First-principles data

Calculations on half-Heusler BiNiTb with HSE06 (remark: 4f levels left out) yield a calculated E_gap of 0.3 eV.